DFT results

compound; system; functional; remark; harmonic vibrational frequency [1/cm]
otherwise H-terminated Si(001)-2×1; "band of the symmetric Si-B stretch of BH2 bonded to two Si (mixed with the motion of the slab's own bonds; one mode per cell) at the reacting site after the step B2H6(g) → BH3* + BH3(g) (at the two atoms of one dimer (bare Si and bare Si)), 2.4 nm² per periodic cell"; r2SCAN+rVV10; the product may have lower forms; 599
α-cristobalite SiO2(101) with 4.9 single silanols per nm²; "band of the rock of CH2 bonded to two C (mixed with the rock of CH3 bonded to C; one mode per cell) at the reacting site after the step O-H* + Ru(EtCp)(dmpd) → O-Ru(EtCp)* + Hdmpd (dmpd = 2,4-dimethylpentadienyl), 1.6 nm² cell"; PBEsol; "such values missed their lab check in r2SCAN+rVV10; the product may have lower forms"; 757